r²SCAN on HSE06 geometries gives a pair made of C on the B site and Mg on the B site (CB–MgB) in h-BN (at the measured lattice, charge -1, spin 1/2, about C1 symmetry, nucleus: B with 3 N at 1.38 to 1.51 Å, 2.59 Å from the atom with the most spin) (remark: this charge is never the stable one) a ¹¹B nuclear quadrupole coupling eQV_zz/h of 3.38 MHz and a ∫(ρ↑ − ρ↓) dV over the atom's Voronoi cell of 0.037 electrons.
DFT-HSE06 predicts that a pair made of B on the Al site and Zr on the Al site (BAl–ZrAl) in w-AlN (charge -1, spin 1, about Cs symmetry, nucleus: B with 3 N at 1.45 to 1.54 Å, part of the defect, 2.98 Å from the atom with the most spin) (remark: sensitive to the k-mesh) has a ¹¹B nuclear quadrupole coupling eQV_zz/h of 3.56 MHz, a nuclear quadrupole coupling asymmetry η of 0.21, a ∫(ρ↑ − ρ↓) dV over the atom's Voronoi cell of 0.022 electrons, a s-orbital spin population in the atom's PAW sphere of 0.008 electrons and a PAW-sphere p spin population of the atom of 0.012 electrons.
r²SCAN on HSE06 geometries gives a pair made of B on the Si site and Ga on the Si site (BSi–GaSi) in 4H-CSi (4H polytype, charge -1, spin 1/2, on the hexagonal site of Si and the hexagonal site of Si, about C1 symmetry, nucleus: B with 4 C at 1.67 to 1.82 Å, part of the defect, 1.67 Å from the atom with the most spin) a ¹¹B nuclear quadrupole coupling eQV_zz/h of 0.74 MHz and a ∫(ρ↑ − ρ↓) dV over the atom's Voronoi cell of 0.000 electrons.